When CoNiSnSi [P4mm, no. 99] (-1.5% biaxial strain parallel to (001)) is calculated with r2SCAN, the average v_F is 3.637 10⁵ m/s, the E(ε) − E(0) is 3.218 meV/atom and the avg. in-plane stress (+ = tension) is -1.854 GPa.

When PbHgSeTe [R3m] is calculated with PBE, the average v_F is 4.907 10⁵ m/s.

We ran LDA on 1T-VS2 [P-3m1] (on the lattice of TaS2) and found that its average v_F is 2.551 10⁵ m/s and its maximum atom-resolved spin moment is 0.480 μ_B.

When CoPtAgAl [F-43m] is calculated with revPBE, the average v_F is 3.438 10⁵ m/s and the DOS spin polarization near E_F is -59.83 %.

When α-cobalt metal [P6_3/mmc, no. 194] is calculated with WC (remark: doubtful), the average v_F is 3.559 10⁵ m/s.

When L12 LaPb3 is calculated with PBEsol (remark: doubtful), the average v_F is 5.418 10⁵ m/s.

When NbTiSiGe [Pmm2, no. 25] is calculated with PBE (remark: doubtful), the average v_F is 4.513 10⁵ m/s.

When Te [C2/m] is calculated with PBE+D3(BJ) (remark: doubtful), the average v_F is 8.308 10⁵ m/s.

When B2 IrAl [Pm-3m, no. 221] is calculated with WC, the average v_F is 3.902 10⁵ m/s.

We ran r2SCAN on fcc cadmium metal (remark: doubtful) and found that its average v_F is 15.03 10⁵ m/s.

We ran r2SCAN on Ag (elemental silver) [Im-3m, no. 229] and found that its average v_F is 14.38 10⁵ m/s.

When HfTiGe2 [Cmmm] (on the lattice of HfTiSi2) is calculated with optB86b-vdW (remark: doubtful), the average v_F is 3.741 10⁵ m/s.

We ran PBE on VNbCB [R3m] and found that its average v_F is 3.613 10⁵ m/s.

We ran LDA (VWN) on TiS2 (titanium(IV) sulfide) [P-3m1, no. 164] (+3% biaxial strain parallel to (0001), zero out-of-plane strain) and found that its average v_F is 2.814 10⁵ m/s.

We ran PBEsol on MnPt3 [Pm-3m, no. 221] (keeping the MnCo3 lattice) (remark: doubtful) and found that its average v_F is 4.179 10⁵ m/s.

We ran WC+SOC on L12 PdCu3 [Pm-3m, no. 221] (-1% biaxial strain parallel to (001)) (remark: doubtful) and found that its average v_F is 6.935 10⁵ m/s.

We ran PBE on ordered Zr0.5Hf0.5N [P-6m2, no. 187] (remark: doubtful) and found that its average v_F is 4.643 10⁵ m/s.

When TaHfN2 [P4/mmm, no. 123] is calculated with LDA, the average v_F is 10.35 10⁵ m/s.

We ran LDA on Ti2MnIr [P4/mmm, no. 123] (keeping the Ti2MnCo lattice) (remark: doubtful) and found that its average v_F is 4.347 10⁵ m/s.

When InBBi2 [R3m, no. 160] is calculated with PBEsol, the average v_F is 6.842 10⁵ m/s.

When CsCl-type MgPd is calculated with r2SCAN (remark: doubtful), the average v_F is 6.388 10⁵ m/s.

We ran r2SCAN on AgAl3 [R-3m, no. 166] (keeping the NiAl3 lattice) and found that its average v_F is 9.377 10⁵ m/s.

When beta-NiMn is calculated with PBE (remark: doubtful), the average v_F is 3.213 10⁵ m/s.

We ran PBEsol on NiS (nickel monosulfide) [P4_2/mmc, no. 131] (keeping the PtS lattice) and found that its average v_F is 1.607 10⁵ m/s, its G_Hill is 30.86 GPa, its Hill Young's modulus E_H is 75.41 GPa, its elastic stiffness constant C11 is 93.08 GPa, its elastic stiffness constant C12 is 5.47 GPa and its elastic stiffness constant C13 is 20.36 GPa.